First-principles data

Si(100)-(2×1), with one Cl on each dimer atom, one impact of a neutral 25 eV Ar atom, incident along the normal, aimed at a point 0.1 Å from the highest Si atom, on a line that passes 0.75 Å from Cl 1.9 Å above the top and 0.10 Å from Si at the top, slab at 0 K, depths below the host's highest atom, negative above it; r²SCAN molecular dynamics (remark: one trajectory, not a mean); kinetic energy of the impinging particle at a simulation time of 41.7 fs 5.11 eV; kinetic energy of the impinging particle at a simulation time of 59.5 fs 0.84 eV; kinetic energy of the impinging particle at a simulation time of 137.3 fs 0.29 eV; kinetic energy of the impinging particle at a simulation time of 179.3 fs 0.11 eV; kinetic energy of the impinging particle at a simulation time of 221.3 fs 0.33 eV; kinetic energy of the impinging particle at a simulation time of 305.3 fs 0.46 eV
clean W(100) surface, one impact of a neutral 8 eV He atom, incident along the normal, on a line that passes 1.65 Å from W at the top and 1.80 Å from W at the top, slab at 0 K, depths below the host's highest atom, negative above it; r²SCAN molecular dynamics (remark: one trajectory, not a mean); kinetic energy of the impinging particle at a simulation time of 0.7 fs 7.93 eV; kinetic energy of the impinging particle at a simulation time of 4 fs 7.74 eV; kinetic energy of the impinging particle at a simulation time of 7.4 fs 7.28 eV; kinetic energy of the impinging particle at a simulation time of 11 fs 6.25 eV; kinetic energy of the impinging particle at a simulation time of 15 fs 4.16 eV; kinetic energy of the impinging particle at a simulation time of 21.4 fs 0.54 eV